{"formula": "Mg2FeNb2O8", "sg": "C2/c, monoclinic", "xc": "r2SCAN", "remark": "the magnetic order is undecided", "magnetization M [μB/atom]": 0.31}
{"formula": "NaBaNb2O6", "sg": "P4/mmm, tetragonal", "xc": "r2SCAN", "magnetization M [μB/atom]": 0.00}